With rev-vdW-DF2//r²SCAN+rVV10, we obtain for the reaction Cu* + Hhfac(g) → Cu(hfac)* + H* (on O) at a top Cu atom (originally bonded to 1 O) on bare (111) facet of Cu2O (in-plane supercell area: 1.24 nm2) (remark: not checked against measurements) an energy change on ligand uptake of -1.22 eV.
Calculations on the reaction Al* + F* + H2(g) → AlH* + HF(g) at a top Al atom (originally bonded to 3 F and 3 O) on fluorinated α-Al2O3(0001), with 10.2 F per nm² (in a rebuilt form of the surface, 1.37 nm² cell) with HSE06-D3(BJ)//r²SCAN+rVV10 (remark: not checked against measurements; a state may be metastable; the starting site has a lower form; the surface has many rebuilt forms, and lower ones may exist) yield an energy change on ligand uptake of 1.64 eV.
With rev-vdW-DF2//r²SCAN+rVV10, we obtain for the reaction Cu* + CO(g) → Cu(CO)* at a top Cu atom (originally bonded to 3 I) on (110)-oriented CuI surface (in-plane supercell area: 1.52 nm2) (remark: not checked against measurements) an energy change on ligand uptake of -0.87 eV.
Calculations on the reaction Ga* + F* + HCl(g) → GaCl* + HF(g) at a top Ga atom (originally bonded to 6 F) on GaF3 (01-12) facet at its site of sixfold coordination (in-plane supercell area: 2.01 nm2) with HSE06-D3(BJ)//r²SCAN+rVV10 (remark: not checked against measurements) yield an energy change on ligand uptake of -0.31 eV.
With HSE06-D3(BJ)//r²SCAN+rVV10, we obtain for the reaction In(CH3)* + F* + CH4(g) → In(CH3)2* + HF(g) at a top In atom (originally bonded to 6 F) on InF3(01-12) (1.17 nm² cell) (remark: not checked against measurements; a state may be metastable) an energy change on ligand uptake of 1.78 eV.
With rev-vdW-DF2//r²SCAN+rVV10, we obtain for the reaction Ga* + Hacac(g) → Ga(acac)* + H* (on O) at a top Ga atom (originally bonded to 3 O) on pristine β-Ga2O3(010) (in-plane supercell area: 1.37 nm2) (remark: not checked against measurements; the surface is metastable, as it has a lower form) an energy change on ligand uptake of -2.82 eV.
Calculations on the reaction Y(acac)* + F* + Sn(acac)2(g) → Y(acac)2* + SnF(acac)(g) at a top Y atom (originally bonded to 3 O and 3 F) on Y2O3(111) (bixbyite, Ia-3, fluorinated surface, 3.1 F/nm²) (in-plane supercell area: 1.94 nm2) with ωB97M-V//r²SCAN+rVV10 (remark: not checked against measurements; a state may be metastable) yield an energy change on ligand uptake of -0.08 eV.
With HSE06-D3(BJ)//r²SCAN+rVV10, we obtain for the reaction Hf* + F* + SiH4(g) → HfH* + SiH3F(g) at a top Hf atom (originally bonded to 6 F) on HfF4(100) (1.52 nm² cell) (remark: not checked against measurements) an energy change on ligand uptake of 1.08 eV.
Calculations on the reaction Sc* + F* + Hacac(g) → Sc(acac)* + HF(g) at a top Sc atom (originally bonded to 5 F) on fivefold site on the (100) surface of ScF3 (in-plane supercell area: 1.62 nm2) with rev-vdW-DF2//r²SCAN+rVV10 (remark: not checked against measurements) yield an energy change on ligand uptake of -0.73 eV.
With RPBE//r²SCAN+rVV10, we obtain for the reaction Zr(OCH3)2* + F* + Si(CH3)3(OCH3)(g) → Zr(OCH3)3* + SiF(CH3)3(g) at a top Zr atom (originally bonded to 6 F) on ZrF4 (β polymorph), (100) surface (in-plane supercell area: 1.54 nm2) (remark: not checked against measurements; a state may be metastable) an energy change on ligand uptake of 0.33 eV.
With rev-vdW-DF2//r²SCAN+rVV10, we obtain for the reaction Al(acac)* + F* + Sn(acac)2(g) → Al(acac)2* + SnF(acac)(g) at a top Al atom (originally bonded to 4 F and 2 O) on amorphous-phase AlOF (restructured surface, 1.39 nm² supercell) (remark: not checked against measurements; a state may be metastable; one site of one small amorphous model) an energy change on ligand uptake of 0.28 eV.
With ωB97M-V//r²SCAN+rVV10, we obtain for the reaction Al(CH3)2* + F* + Al(CH3)3(g) → Al(CH3)3* + AlF(CH3)2(g) at a top Al atom (originally bonded to 5 F) on α-AlF3(01-12) at its fivefold-coordinated site (in-plane supercell area: 1.92 nm2) (remark: not checked against measurements; a state may be metastable; includes a rearrangement of the surface) an energy change on ligand uptake of 0.90 eV.
Calculations on the reaction Zr(hfac)3* + F* + Hhfac(g) → Zr(hfac)4* + HF(g) at a top Zr atom (originally bonded to already come out onto the surface, 6.4 Å from its site, and has 6 F) on ZrO2(-111) (monoclinic, fluorinated surface, 18.0 F/nm²) (restructured surface, 1.33 nm² supercell) with RPBE//r²SCAN+rVV10 (remark: not checked against measurements; crowded by its periodic images; the surface has many rebuilt forms, and lower ones may exist; the surface is metastable, as it has a lower form) yield an energy change on ligand uptake of 2.65 eV.
Calculations on the reaction Si* + F* + HBr(g) → SiBr* + HF(g) at a top Si atom (originally bonded to 3 O and 1 F) on amorphous SiO2 surface with an F coverage of 4.1 nm⁻² (in-plane supercell area: 1.45 nm2) with r²SCAN+rVV10 (remark: not checked against measurements; one patch of a glass that a learned potential made) yield an energy change on ligand uptake of 0.66 eV.
With rev-vdW-DF2//r²SCAN+rVV10, we obtain for the reaction Zn(acac)* + F* + Hacac(g) → Zn(acac)2* + HF(g) at a top Zn atom (originally bonded to 4 F and 1 O) on fluorinated wurtzite ZnO(10-10), with 11.9 F per nm² (1.34 nm² cell) (remark: not checked against measurements; crowded by its periodic images; the surface is metastable, as it has a lower form) an energy change on ligand uptake of -0.24 eV.
Calculations on the reaction Zn(CH3)* + F* + CH4(g) → Zn(CH3)2* + HF(g) at the added Zn atom (originally bonded to 5 F) on ZnF2(110) with a single ZnF2 unit added (in-plane supercell area: 1.65 nm2) with ωB97M-V//r²SCAN+rVV10 (remark: not checked against measurements; a state may be metastable) yield an energy change on ligand uptake of 1.89 eV.
Calculations on the reaction Y(Me2amd)* + F* + H(Me2amd)(g) → Y(Me2amd)2* + HF(g) (Me2amd = N,N'-dimethylacetamidinate) at a top Y atom (originally bonded to 8 F) on (010)-oriented YF3 surface (in-plane supercell area: 1.66 nm2) with RPBE//r²SCAN+rVV10 (remark: not checked against measurements; a state may be metastable) yield an energy change on ligand uptake of 2.33 eV.
With rev-vdW-DF2//r²SCAN+rVV10, we obtain for the reaction Zr(CH3)2* + F* + CH4(g) → Zr(CH3)3* + HF(g) at a top Zr atom (originally bonded to 6 F) on amorphous-phase ZrF4 (in-plane supercell area: 1.39 nm2) (remark: not checked against measurements; one site of one small amorphous model) an energy change on ligand uptake of 2.92 eV.
With r²SCAN+rVV10, we obtain for the reaction La* + CH3OH(g) → La(OCH3)* + H* (on O) at a top La atom (originally bonded to 6 O) on clean hexagonal La2O3(0001) surface (in-plane supercell area: 1.20 nm2) (remark: not checked against measurements) an energy change on ligand uptake of -1.05 eV.
Calculations on the reaction Hf* + F* + SiCl4(g) → HfCl* + SiFCl3(g) at a top Hf atom (originally bonded to 6 F) on amorphous-phase HfOF2 (in-plane supercell area: 1.39 nm2) with rev-vdW-DF2//r²SCAN+rVV10 (remark: not checked against measurements; one site of one small amorphous model) yield an energy change on ligand uptake of -0.21 eV.
Calculations on the reaction Hf(tfac)2* + Htfac(g) → Hf(tfac)3* + H* (on O) (tfac = trifluoroacetylacetonate) at a top Hf atom (originally bonded to 5 O) on bare amorphous HfO2 (1.19 nm² cell) with r²SCAN+rVV10 (remark: not checked against measurements; a state may be metastable; crowded by its periodic images; one patch of a glass that a learned potential made) yield an energy change on ligand uptake of -1.00 eV.
Calculations on the reaction Zr* + Hacnac(g) → Zr(acnac)* + H* (on O) (acnac = 4-iminopent-2-en-2-olate) at a top Zr atom (originally bonded to 6 O) on bare monoclinic ZrO2(-111) (1.33 nm² cell) with ωB97M-V//r²SCAN+rVV10 (remark: not checked against measurements) yield an energy change on ligand uptake of -2.55 eV.
With rev-vdW-DF2//r²SCAN+rVV10, we obtain for the reaction CoCl2* + NH3(g) → CoCl2(NH3)* at the added Co atom (originally bonded to 3 Co) on (0001) surface of cobalt with one adatom (in-plane supercell area: 1.31 nm2) (remark: not checked against measurements; a state may be metastable) an energy change on ligand uptake of -0.97 eV.
With r²SCAN+rVV10, we obtain for the reaction Ru(acac)* + Hacac(g) → Ru(acac)2* + 0.5 H2(g) at the added Ru atom (originally bonded to 3 Ru) on (0001) surface of ruthenium with one adatom (in-plane supercell area: 1.57 nm2) (remark: not checked against measurements; its electronic state is in doubt) an energy change on ligand uptake of -2.16 eV.
With RPBE//r²SCAN+rVV10, we obtain for the reaction Si* + F* + HCOOH(g) → Si(HCOO)* + HF(g) at a top Si atom (originally bonded to 3 N and 1 F) on β-Si3N4(0001) with F and NH coverages of 6.0 and 6.0 nm⁻², respectively (in-plane supercell area: 1.50 nm2) (remark: not checked against measurements) an energy change on ligand uptake of 0.95 eV.
With ωB97M-V//r²SCAN+rVV10, we obtain for the reaction InCl3(N2H4)* + N2H4(g) → InCl3(N2H4)2* at a top In atom (originally bonded to 5 O) on bare bixbyite-type In2O3(111) (in-plane supercell area: 1.78 nm2) (remark: not checked against measurements; a state may be metastable) an energy change on ligand uptake of -1.29 eV.
Calculations on the reaction Sr* + F* + Hacnac(g) → Sr(acnac)* + HF(g) (acnac = 4-iminopent-2-en-2-olate) at a top Sr atom (originally bonded to 7 F) on (111)-oriented SrF2 surface (in-plane supercell area: 1.29 nm2) with ωB97M-V//r²SCAN+rVV10 (remark: not checked against measurements) yield an energy change on ligand uptake of 0.85 eV.
Calculations on the reaction NiCl* + F* + HCl(g) → NiCl2* + HF(g) at a top Ni atom (originally bonded to 5 F) on (110)-oriented NiF2 surface (in-plane supercell area: 1.20 nm2) with r²SCAN+rVV10 (remark: not checked against measurements; a state may be metastable) yield an energy change on ligand uptake of -0.06 eV.
With RPBE//r²SCAN+rVV10, we obtain for the reaction Cu* + TMEDA(g) → Cu(TMEDA)* (TMEDA = tetramethylethylenediamine) at a top Cu atom (originally bonded to 4 Cl) on (001)-oriented CuCl2 surface (in-plane supercell area: 1.67 nm2) (remark: not checked against measurements; a lower magnetic state may exist; a state may be metastable; its electronic state is in doubt) an energy change on ligand uptake of 0.34 eV.
Calculations on the reaction Ni* + Cl* + HI(g) → NiI* + HCl(g) at a top Ni atom (originally bonded to 5 Cl) on NiCl2(10-14) (1.44 nm² cell) with RPBE//r²SCAN+rVV10 (remark: not checked against measurements) yield an energy change on ligand uptake of -0.11 eV.